First-principles data

Heusler ScAu2Al, neutral antisite Al on the Sc sublattice, 32-atom supercell / HISS / D(E) averaged from about 0.4 eV below to about 0.4 eV above EF 0.315 states/eV per atom
In3GaSbAs3 [Pm] / PET-MAD-S 1.6 (machine-learned potential) / enthalpy of formation -0.23 eV atom⁻¹
TiMo4S8Se2, W on the Mo site (site 2 of 4) in a sheet, 1/8 substitution / GGA-PBEsol / lattice constant a 3.187 Å / cell parameter along the b axis 13.97 Å / thickness between the outermost atoms 3.324 Å / mean dopant–neighbour distance over the 6 closest atoms 2.399 Å / ΔA_atom/A_atom 0.040 %
ZrTiNb2N4 [P3m1], S on the N site (next to 3 Nb and 3 Ti), 1/16 substitution / r²SCAN / energy of substitution 2.35 eV
KBi2NbO6 [C2/c], Rb substituting for K, 1 in 4 / GGA-PBEsol / lattice constant a 10.78 Å / cell parameter along the b axis 10.09 Å / lattice parameter c 6.256 Å / mean dopant–neighbour distance over the 6 closest atoms 2.853 Å / change in cell volume per atom 0.829 %
Hf2PtAu, (001) film, about 13 Å thick (on the ordered crystal's own axes) / optB88-vdW / calculated energy gap 0.00 eV
Al2GeTe [I-42d] / r²SCAN (remark: doubtful) / conduction-band effective mass 0.33 m_0
Ca3InGa, film with its surfaces parallel to the (001) planes, ~8 Å thick ({110} of the parent tetragonal lattice), outermost Ca replaced by Ba / HSE / D(E) averaged from about 0.2 eV below to about 0.2 eV above EF 0.671 states/eV per atom
GaAl7As4Sb4 [R3m], neutral antisite Al on the As sublattice (site 4 of 4), vs. pure elements, 48 atoms/cell / GGA-PBEsol / formation energy E_f 3.20 eV
LiNbTe2 [P63/mmc], neutral antisite Nb on the Te sublattice, vs. pure elements, 32 atoms/cell / HSE (remark: doubtful: it includes the strain energy of another functional's geometry) / formation energy E_f 4.83 eV
CrIrGa2 [Fm-3m], (110) slab, 4.3 Å thick layer / HSE / magnetic moment 1.09 Bohr magnetons per atom
scheelite-type YVO4, Cu on the vanadium site, 1/4 substitution / WC / net spin magnetisation per cell 4.002 μB / largest local magnetic moment (spin contribution) 0.933 μB